Calculated properties

Task: estimate the harmonic transition-state theory on RPBE//rev-vdW-DF2 result for MoO2Br2* → MoO2Br* + Br* on O-precovered, Si-terminated Mo3Si(110) (11.8 O/nm²) (supercell area of 1.35 nm²) (remark: the layer has a lower arrangement that the search missed; the saddle has no imaginary mode on a rigid slab; the surface itself rearranges; the layer rearranges into a higher form than its reference, and a lower one may exist; any barrier to entering the layer is left out).
Answer: log10 of the reactive sticking coefficient at 300 °C, neglecting site blocking by the layer -11.2

Task: estimate the harmonic transition-state theory on r²SCAN+rVV10//rev-vdW-DF2 result for the elementary step POF3* + * → PF3* + O* on Pt(111) (remark: the same calculation in rev-vdW-DF2 missed its lab check on barriers; the barrier may be too low, as DFT didn't follow the whole path).
Answer: decadic logarithm of the forward rate coefficient in s⁻¹ at 200 °C 5.3, decadic logarithm of the forward rate coefficient in s⁻¹ at 300 °C 6.3, decadic logarithm of the forward rate coefficient in s⁻¹ at 400 °C 7.0, log10 of the reverse rate coefficient in s⁻¹ per surface site at 300 °C, for unit coverages of the reacting species 5.6 and log10 of the reactive sticking coefficient at 300 °C -5.3

Q: What does DD-PBE0 on HSE06 geometries give for an Al substitutional on Mg neighboring a N substitutional on O in rock salt MgO (charge +1, spin 1/2, about C2v symmetry, nucleus: Mg with 5 O at 2.05 to 2.13 Å and 1 N at 2.16 Å, 2.16 Å from the atom with the most spin, mean of 4 alike)?
A: The ²⁵Mg nuclear quadrupole coupling constant is 1.38 MHz and the spin-up minus spin-down electron count in the atom's Voronoi cell is 0.016 electrons.

Task: estimate the DFT (r2SCAN) result for a Ga atom (bonded to 4 O; 3.89 Å from the defect) at interstitial H (charge -1; as H on metal; nearest metals Ga at 1.6 Å, Zn at 2.9 Å, Zn at 3.1 Å, Ga at 3.2 Å and Zn at 3.4 Å) in amorphous Ga-Zn oxide (Ga:Zn = 1:2) (remark: such values missed their lab check; a learned potential made the glass; usually not the lowest form at this charge).
Answer: ⁷¹Ga QCC (C_Q) 21.1 MHz and EFG asymmetry parameter η 0.80

Task: estimate the hybrid DFT (HSE06) result for a B substitutional on Si neighboring a C substitutional on Si in β-Si3N4 (total magnetization (μB): 2 for q = +1, 1 for q = 0, metastable minimum for q = 0) (remark: such barriers missed their lab check, and real ones can be far lower).
Answer: classical activation energy for hole capture at charge 0, from the CC diagram 0.00 eV and Marcus barrier for hole capture in charge state 0 0.00 eV

Q: What does transition-state theory on r²SCAN+rVV10 with PBEsol's prefactor give for a single Nb adatom on Zr(0001) (remark: this method missed its lab check on barriers; the slab's magnetism may be an artefact; only a scale, as the barrier is under 3 kT)?
A: The surface-diffusion hop rate per path, lowest-barrier direction, 25 °C is 4.3e+11 s⁻¹, the surface-diffusion hop rate per path, lowest-barrier direction, 100 °C is 5.3e+11 s⁻¹, the surface-diffusion hop rate per path, lowest-barrier direction, 250 °C is 6.6e+11 s⁻¹ and the surface-diffusion hop rate per path, lowest-barrier direction, 400 °C is 7.5e+11 s⁻¹.

Task: estimate the DFT-PBEsol result for Ga on Ge's site next to interstitial H in diamond-cubic Ge in Fd-3m (at the measured lattice, charge 0, Cs but nearly C3v symmetry).
Answer: defect bond length d_H-Ge from a single-k-point calculation in the 64-site supercell 1.609 Å

Q: What does r²SCAN+rVV10 give for the reaction CoCp(CO)2 → Co(C5H5)(CO)* + CO* (dissociative adsorption) on bare Au(111) facet (1.16 nm² supercell) (remark: not checked against measurements)?
A: The precursor-state adsorption energy before reaction (negative = bound) is -1.11 eV and the reaction energy from separated reactants to product is -0.63 eV.

Task: estimate the DFT (r2SCAN) result for a Ga atom (bonded to 5 O; 3.92 Å from the defect) at an O vacancy (charge 0; the missing O was bonded to 2 Ga; nearest metals Ga at 1.7 Å, Ga at 1.7 Å, Zn at 2.7 Å, Ga at 2.9 Å and Zn at 3.1 Å) in amorphous In-Ga-Zn oxide (In:Ga:Zn = 1:4:1) (remark: such values missed their lab check; a learned potential made the glass; the sign means little, as η is near 1).
Answer: ⁷¹Ga QCC (C_Q) 18.6 MHz and EFG asymmetry parameter η 0.99

Task: estimate the r²SCAN on r²SCAN+rVV10 geometries result for an N atom (bonded to 2 H and C, and to Hf of the surface; donating an H bond to O) of intact adsorbed aniline on hydroxylated (001) surface of monoclinic HfO2 with 7.6 bridging OH groups per nm² (surface concentration Γ = 0.95 nm⁻²).
Answer: ground-state Bader charge of N -1.35 e, atoms-in-molecules (AIM) charge on N with the core vacancy present and its charge counted -1.32 e and increase in the adsorbate's Bader electron population with the core hole (an overestimate of the charge transfer) 0.16

Task: estimate the r²SCAN molecular dynamics result for one impact of a neutral 25 eV Ar atom on silicon (111) terminated atop every surface silicon atom by hydrogen, with 7.8 hydrogen per nm² exchanged for fluorine (normal incidence, impact parameter 1.72 Å to F (1.6 Å above the top) and 1.72 Å to Si (at the top), slab at 0 K, depths below the host's highest atom, negative above it) (remark: one trajectory, not a mean).
Answer: instantaneous slab kinetic energy (t = 1.2 fs) 0.00 eV, instantaneous slab kinetic energy (t = 7.1 fs) 0.00 eV, instantaneous slab kinetic energy (t = 13 fs) 0.02 eV, instantaneous slab kinetic energy (t = 19.1 fs) 0.34 eV, instantaneous slab kinetic energy (t = 25.5 fs) 1.62 eV and instantaneous slab kinetic energy (t = 32.4 fs) 2.73 eV

Task: estimate the r²SCAN on HSE06 geometries result for N on O's site next to interstitial Li in alpha-quartz SiO2 in P3221 (charge -1, spin 1/2, about C1 symmetry, nucleus: Li with 3 O at 1.85 to 2.10 Å, 1 N at 1.89 Å and 1 Si at 2.51 Å, part of the defect, 2.7 Å from the atom with the most spin) (remark: this charge is never the stable one).
Answer: contact hyperfine coupling to the lithium-7 nucleus 1.94 MHz, anisotropic ⁷Li hyperfine constant b (A∥ = a + 2b) 0.83 MHz, ⁷Li quadrupolar coupling constant CQ 0.27 MHz and spin-up minus spin-down electron count in the atom's Voronoi cell 0.005 electrons

Task: estimate the r²SCAN+rVV10 on rev-vdW-DF2 geometries result for an ordered monolayer of the carboxylic acid C5H10O2 (R-COOH → RCOO* + ½ H2, R = butyl) on bare (110)-oriented niobium surface (4.34 × 10¹⁴ molecules/cm², 1 per cell) (remark: not checked against measurements).
Answer: Φ_bare 4.68 eV

Task: estimate the DLPNO-CCSD(T)/CBS//B3LYP-D4 plus ωB97M-V/SMD solvation result for Si(CH3)(OH)2–CH3 + HF (aqueous Si–C cleavage, low-k organosilicate cluster model) (3 further explicit waters, etchant at 1 mol/L, a second alternative to the lowest path found, direct path with no adduct) (remark: this method missed its lab check).
Answer: Gibbs free energy of activation ΔG‡ at 25 °C for the greatest climb from the reactants or any previously reached minimum 183.6 kJ/mol

Task: estimate the rev-vdW-DF2 result for F/Rh(110) (F areal density 1.6 nm⁻², minimum-energy site).
Answer: F vibrational frequency (lowest of three modes, frozen lattice) 43 cm^-1, middle of three vibrational eigenfrequencies with only the F atom free to move 155 cm^-1 and F vibrational frequency (highest of three modes, frozen lattice) 354 cm^-1

Task: estimate the HSE06 on r²SCAN geometries result for a Ga atom (bonded to 4 O at 1.83 to 1.92 Å) (the lower in coupling of 2 such) in amorphous In-Ga oxide (In:Ga = 1:1) (defect-free, quenched sample 7) (remark: such values missed their lab check; a learned potential made the glass).
Answer: ⁷¹Ga QCC (C_Q) 16.7 MHz

Q: What does HSE06 on r²SCAN geometries give for a Ga atom (neighbours O at 1.86, 1.87, 1.89 and 2.18 Å; H at 1.72 Å; nearest metal Ga at 2.87 Å; 1.72 Å from the defect) at an O vacancy holding one H (charge -1; as H on metal; the missing O was bonded to 2 Ga and 1 Zn; nearest metals Ga at 1.8 Å, Ga at 1.9 Å, Ga at 3.1 Å, Ga at 3.1 Å and Zn at 3.3 Å) in amorphous Ga-Zn oxide (Ga:Zn = 2:1) (remark: such values missed their lab check; a learned potential made the glass; metals trap two of the electrons)?
A: The ⁷¹Ga QCC (C_Q) is 14.4 MHz and the EFG asymmetry parameter η is 0.24.

Task: estimate the r²SCAN+rVV10 on r²SCAN geometries result for an extra La atom in silicon-rich hydrogenated amorphous silicon nitride (SiN:H) with 13% H (charge +3, Fermi level at mid-gap, mean over cells' lowest sites) (remark: not checked against measurements; the glass is a bond-switching model).
Answer: insertion energy relative to bulk La 0.44 eV and solution energy relative to an isolated La atom -3.77 eV

Task: estimate the r²SCAN+rVV10 result for a single Sn adatom on Ni(100) (remark: this method missed its lab check on barriers).
Answer: adatom migration barrier for hopping in the most favourable direction 0.526 eV

Q: What does BEEF-vdW on rescaled rev-vdW-DF2 geometries give for interstitial F in the subsurface of Si/Ti-terminated TiSi(210) (axes b < c < a, the most weakly bound atom of an adsorbed layer of 10.3 F atoms/nm² (10 per cell), with the others left on the surface, most stable site up to 2.15 Å deep) (remark: the same calculation in rev-vdW-DF2 missed its lab check on pure metals; metastable, as a structure with a displaced host atom lies over 1 eV lower; reference state: metastable, as a structure with a displaced host atom lies lower)?
A: The energy relative to the adsorbed state F* is 2.40 eV.

Q: What does DD-r²SCAN give for an Ag substitutional on Sn in tetragonal rutile SnO2 (M_tot = 1 μ_B at q = 0, M_tot = 2 μ_B at q = -1) (remark: such values missed their lab check)?
A: The vertical emission energy for radiative electron capture at charge state 0 is 1.31 eV, the vertical optical ionization energy, electron to the conduction band, initial charge state -1 is 3.07 eV, the vertical emission energy for radiative capture of a hole by the defect in charge state -1 is 0.92 eV and the vertical absorption energy for exciting a valence band electron to the defect at charge 0 is 2.68 eV.

Q: What does hybrid DFT (HSE06) give for a P substitutional on Si neighboring a P substitutional on Si in tetragonal ZrSiO4 in I4_1/amd (charge +1, spin 1/2, about Cs symmetry, nucleus: O with 1 P at 1.55 Å and 2 Zr at 2.24 to 2.33 Å, 4.37 Å from the atom with the most spin, mean of 2 alike) (remark: this charge is never the stable one)?
A: The isotropic part of the ¹⁷O hyperfine tensor is -2.66 MHz, the axial component of the ¹⁷O hyperfine tensor, (A∥ − A_iso)/2 is -0.19 MHz, the eQV_zz/h at the ¹⁷O nucleus is -5.48 MHz, the EFG asymmetry parameter η is 0.37 and the spin-up minus spin-down electron count in the atom's Voronoi cell is 0.001 electrons.

Q: What does harmonic transition-state theory on r²SCAN+rVV10//rev-vdW-DF2 give for TiI4* → TiI3* + I* on H-precovered, Al-terminated Al3Ti(110) (17.1 H/nm²) (supercell area of 1.4 nm²) (remark: the same calculation in rev-vdW-DF2 missed its lab check on clean surfaces' barriers; the search may have missed a lower arrangement of the layer; may be too fast, as any rise to the separated fragments isn't counted)?
A: The log10 of the reactive sticking coefficient at 300 °C, neglecting site blocking by the layer is 0.0.

Task: estimate the dielectric-dependent r²SCAN hybrid on r²SCAN geometries result for Co_Ga at the perfect basal screw dislocation in hexagonal GaN (gallium nitride) in P6_3mc (Burgers vector 1/3⟨11-20⟩, line along ⟨11-20⟩, core structure: shuffle set, in the middle of a six-membered ring, one defect per 12.7 Å of line) (remark: the same calculation in r2SCAN missed its lab check in Si).
Answer: binding energy to the dislocation in charge state -1 (positive = attractive) 0.71 eV

Q: What does optB88-vdW on rev-vdW-DF2 geometries give for an ordered monolayer of the phosphonic acid C8H19O3P (R-PO(OH)2 → RPO3H* + ½ H2, R = octyl) on theta-TaN(0001) terminated by Ta (4.48 × 10¹⁴ molecules/cm², 1 per cell) (remark: not checked against measurements; noisy by about 0.05 eV)?
A: The Φ_bare is 5.27 eV.

Q: What does PW6B95-D3(BJ)//ωB97X-D3(BJ) give for the gas-phase protolysis Ti(N(CH3)2)4 + CH3CH(CH3)OH → Ti(CH3CH(CH3)O)(N(CH3)2)3 + HN(CH3)2 (remark: the same calculation in ωB97M-V missed its lab check on transition metals' reaction enthalpies)?
A: The enthalpy of reaction at 298 K is -66.6 kJ/mol.

Q: What does rev-vdW-DF2 give for an ordered monolayer of the alkyne C20H38 (R-C≡CH → RCC* + ½ H2, R = octadecyl) on bare Ir(111) (remark: not checked against measurements; a thicker slab probably binds a little more strongly; a small difference, which magnifies errors)?
A: The reaction energy ΔEr per molecule inserted into the monolayer (from 3.93 to 4.49 molecules/nm², negative if downhill) is -2.1 eV and the reaction energy ΔEr per molecule inserted into the monolayer (from 4.49 to 5.24 molecules/nm², negative if downhill) is -1.5 eV.

Task: estimate the PBEsol on HSE06 geometries result for an O dangling bond (backed by one Si) with added OH (charge 0; 3.0 Å into the amorphous SiO2 from the interface; nearest its centre are O at 0.5 Å, H at 0.9 Å and O at 1.1 Å) in a stack of SiO2 on Si(001) (remark: atoms' shifts narrowly missed their lab check; one small model of the interface).
Answer: defect-induced initial-state ΔEB(O 1s) for one atom at a distance of 1.1 Å from the defect center 1.45 eV, defect-induced initial-state ΔEB(Si 2p) for one atom at a distance of 2.2 Å from the defect center 0.17 eV, defect-induced initial-state ΔEB(O 1s) for one atom at a distance of 2.7 Å from the defect center 0.11 eV, defect-induced initial-state ΔEB(O 1s) for one atom at a distance of 2.8 Å from the defect center -0.26 eV, defect-induced initial-state ΔEB(O 1s) for one atom at a distance of 3.0 Å from the defect center 0.09 eV and change in O 1s binding energy on introducing the defect (initial-state model, single atom, lower in value of 2 kinds of site 3.1 Å from the defect centre) -0.08 eV

Task: estimate the B3LYP-D4/C-PCM result for the first transition state in the aqueous cleavage of the Si-Sb bond of Si(OH)3-SbH2 (a cluster model of antimony-doped silicon) by water (3 further explicit waters, in pure water, associative path; at this point: Si-O forms).
Answer: Si–Sb_LG distance (LG: leaving group) 2.591 Å, magnitude of the imaginary frequency ν‡ 104 cm^-1, length of the forming Si–O bond 2.274 Å and angle of the bond being formed to the leaving-group bond 80 deg

Q: What does RPBE on r²SCAN+rVV10 geometries give for a short-circuited SrRuO3/PbTiO3/SrRuO3 (001) capacitor with a tetragonal P4mm film and SrO-terminated electrodes (17 cation layers, TiO2-terminated, cubic perovskite SrRuO3 electrodes clamped to the film's in-plane lattice, abrupt interfaces, single-domain state, Nb-terminated top interface (all outermost film cations replaced), downward polarization away from the top interface) (remark: the same calculation in HSE06 missed its lab check; sensitive to the k-mesh; carriers spilled into the film in r2SCAN+rVV10, so barriers and fields reflect a pinned band edge, not the interface; electrons in the film probably pin an interface's barrier)?
A: The electron Schottky barrier height with polarization pointing away from the interface is 0.22 eV, the electron Schottky barrier height with polarization pointing toward the interface is -0.30 eV, the hole barrier height for polarization directed away from the interface is 1.52 eV and the p-type Schottky barrier with polarisation pointing towards the interface is 2.04 eV.

Q: What does optB88-vdW//rev-vdW-DF2 give for the reaction ZrCpCl3* → ZrCl3* + (Cp)* on Al-terminated D023-ZrAl3(110) (remark: this method puts whole depositions too far uphill)?
A: The reaction energy for separately adsorbed reactants and products is 0.50 eV.

Q: What does DFT-PBEsol give for W30Si45C25 in the amorphous state (generated by melt quenching) (remark: some light atoms bonded to each other; a learned potential made the glass)?
A: The typical nearest-neighbour C–C separation is 2.78 Å, the typical nearest-neighbour distance from C to W is 2.10 Å, the typical nearest-neighbour distance from C to Si is 1.92 Å, the typical nearest-neighbour W–W separation is 2.82 Å, the typical nearest-neighbour distance from W to Si is 2.50 Å and the typical nearest-neighbour Si–Si separation is 2.45 Å.